Calculations on delafossite AgInO2 in R-3m with vdW-DF-cx (remark: doubtful: it includes the strain energy of another functional's geometry) yield a formation enthalpy of -1.13 eV atom⁻¹.